DFT results

ZrCoPt2 (I4/mmm), (100) surface, 7.8 Å film
functional: HSE06
workfunction: 4.40 eV